Y3AgN in #74 by DFT-r2SCAN → volume-specific absorption cross-section σ_abs/V of a small sphere in H₂O (400–700 nm) 18 μm²/μm³, volume-specific absorption cross-section σ_abs/V of a small sphere in H₂O (700–1350 nm) 8.2 μm²/μm³
NbSi in #198 by DFT-r2SCAN → volume-specific absorption cross-section σ_abs/V of a small sphere in H₂O (400–700 nm) 13 μm²/μm³, volume-specific absorption cross-section σ_abs/V of a small sphere in H₂O (700–1350 nm) 5.0 μm²/μm³
La2NiGaSi2 in #44 by DFT-r2SCAN → volume-specific absorption cross-section σ_abs/V of a small sphere in H₂O (400–700 nm) 15 μm²/μm³, volume-specific absorption cross-section σ_abs/V of a small sphere in H₂O (700–1350 nm) 6.4 μm²/μm³
Hf3MoB4 in #6 by DFT-r2SCAN → volume-specific absorption cross-section σ_abs/V of a small sphere in H₂O (400–700 nm) 12 μm²/μm³, volume-specific absorption cross-section σ_abs/V of a small sphere in H₂O (700–1350 nm) 5.4 μm²/μm³
Ni2PtP in Cmcm by DFT-r2SCAN → volume-specific absorption cross-section σ_abs/V of a small sphere in H₂O (400–700 nm) 17 μm²/μm³, volume-specific absorption cross-section σ_abs/V of a small sphere in H₂O (700–1350 nm) 5.0 μm²/μm³
RhPd2Be3 in #123 by DFT-r2SCAN → volume-specific absorption cross-section σ_abs/V of a small sphere in H₂O (400–700 nm) 17 μm²/μm³, volume-specific absorption cross-section σ_abs/V of a small sphere in H₂O (700–1350 nm) 6.1 μm²/μm³
YRuIr2B in #123 by DFT-r2SCAN → volume-specific absorption cross-section σ_abs/V of a small sphere in H₂O (400–700 nm) 8.3 μm²/μm³, volume-specific absorption cross-section σ_abs/V of a small sphere in H₂O (700–1350 nm) 6.5 μm²/μm³
Li2AuTl in F-43m by DFT-r2SCAN → volume-specific absorption cross-section σ_abs/V of a small sphere in H₂O (400–700 nm) 46 μm²/μm³, volume-specific absorption cross-section σ_abs/V of a small sphere in H₂O (700–1350 nm) 2.7 μm²/μm³
Mg3Pt3Ga2 in #193 by DFT-r2SCAN → volume-specific absorption cross-section σ_abs/V of a small sphere in H₂O (400–700 nm) 22 μm²/μm³, volume-specific absorption cross-section σ_abs/V of a small sphere in H₂O (700–1350 nm) 2.8 μm²/μm³
Ni2AuAl in #123 by DFT-r2SCAN → volume-specific absorption cross-section σ_abs/V of a small sphere in H₂O (400–700 nm) 17 μm²/μm³, volume-specific absorption cross-section σ_abs/V of a small sphere in H₂O (700–1350 nm) 3.0 μm²/μm³
Y6PtSe3S2 in #12 by DFT-r2SCAN → volume-specific absorption cross-section σ_abs/V of a small sphere in H₂O (400–700 nm) 31 μm²/μm³, volume-specific absorption cross-section σ_abs/V of a small sphere in H₂O (700–1350 nm) 10 μm²/μm³
NiAgAu in #129 by DFT-r2SCAN → volume-specific absorption cross-section σ_abs/V of a small sphere in H₂O (400–700 nm) 22 μm²/μm³, volume-specific absorption cross-section σ_abs/V of a small sphere in H₂O (700–1350 nm) 3.6 μm²/μm³